DFT results

## InIrY2 (P4/mmm)
HSE results
calculated band gap: 0.00 eV

## MnCa2I6, neutral Mn-on-Ca antisite in a sheet, 36 atoms per supercell
DFT-LDA results
total magnetic moment per cell: 25 μB
maximum atom-resolved spin moment: 4.309 μB

## NbWCr2 (P4/mmm), neutral Nb vacancy, 32-atom cell, from the pure elements
r²SCAN+rVV10 results
remark: doubtful: it includes the strain energy of another functional's geometry
energy of formation: 5.12 eV

## ScRu2P2 (I4/mmm), neutral Ru vacancy, 25-atom cell
r²SCAN+SOC results
density of electronic states g(E) within roughly 0.4 eV on either side of the Fermi level: 0.401 states/eV per atom

## SnHgNa2Se4 (I-4), (100) surface, t_film = 13.5 Å
GGA-PBEsol results
EA: 4.23 eV

## Ga5As4Sb (I-4)
GGA-PBEsol results
isotropic shear modulus μ (Hill approximation): 40.25 GPa
VRH Young's modulus: 100.1 GPa
stiffness matrix element C11: 110.9 GPa
stiffness matrix element C12: 37.95 GPa
stiffness matrix element C13: 46.36 GPa

## Ca2LaInSe4 (P2/m)
MS1 results
formation energy per atom: -1.70 eV/atom

## Sn2Cd2PSb3 (C2)
GGA-PBEsol results
isotropic shear modulus μ (Hill approximation): 20.35 GPa
VRH Young's modulus: 53.36 GPa
Poisson's ratio (Voigt–Reuss–Hill average): 0.311
polycrystalline longitudinal sound velocity: 3.633 km s⁻¹
polycrystalline shear wave velocity: 1.903 km s⁻¹
θ_D^el: 200.2 K

## Pd9Ta2Te (P4/mmm), neutral O interstitial, 24 atoms per supercell
HSE results
density of electronic states g(E) within roughly 0.4 eV on either side of the Fermi level: 0.281 states/eV per atom

## CuSrSi2 (P21/m)
GAM results
calculated band gap: 0.00 eV

## ReSSe (I-4m2)
r²SCAN results
a: 6.862 Å
c lattice constant: 9.701 Å

## Pt7MgSb2P2 (C2/m), Bi on the Sb site, 1 out of 8
r²SCAN results
remark: doubtful
density of electronic states g(E) within roughly 0.4 eV on either side of the Fermi level: 0.371 states/eV per atom

## MgCu2SiS2Se2 (C2), neutral Mg interstitial, 32-atom cell, from the pure elements
WC results
remark: doubtful: it includes the strain energy of another functional's geometry
energy of formation: 0.73 eV

## MnRbCs2O4 (Imm2), (100) surface, t_film = 6.3 Å
r²SCAN results
specific surface energy: 0.33 J m⁻²

## Sc8P3Te3S (R-3m)
HISS results
density of electronic states g(E) within roughly 0.4 eV on either side of the Fermi level: 0.368 states/eV per atom

## CuIr2O6 (P42/mnm), (100) surface, t_film = 8.9 Å
HISS results
remark: doubtful: it includes the strain energy of another functional's geometry
specific surface energy: 1.72 J m⁻²

## GaRhZr (P-62m), (10-10) surface, t_film = 18.7 Å
GGA-PBEsol results
work function: 4.10 eV

## InTeS2 (R-3m), (10-10) surface, t_film = 10.9 Å
r²SCAN results
average nearest-neighbor distance ⟨d_NN⟩: 2.543 Å
film thickness measured between the outermost atomic centers: 10.59 Å
shortest nearest-neighbor distance: 2.310 Å

## Zn3Hf5 (P4/mmm), (110) surface, t_film = 9.0 Å
r²SCAN results
work function: 4.27 eV

## Ta3BaK2O9 (P-3m1), neutral K monovacancy, 30 atoms per supercell
MS0 results
density of electronic states g(E) within roughly 0.4 eV on either side of the Fermi level: 0.123 states/eV per atom

## In4PAs3 (P2221), Si on the As site (site 3 of 3), 1 out of 12
SOGGA results
remark: doubtful
total magnetic moment per cell: 0.191 μB
maximum atom-resolved spin moment: 0.026 μB

## GaZnNb (P4/nmm), (100) surface, t_film = 9.2 Å
PET-OMat-S (machine-learned potential) results
specific surface energy: 1.70 J m⁻²

## Sn2AuNi2 (P3m1), (11-20) surface, t_film = 6.4 Å
GGA-PBEsol results
specific surface energy: 1.13 J m⁻²

## Fe8Mo3Nb (P3m1)
HISS results
density of electronic states g(E) within roughly 0.4 eV on either side of the Fermi level: 0.321 states/eV per atom
spin polarization near the Fermi level: 32.82 %
maximum atom-resolved spin moment: 3.035 μB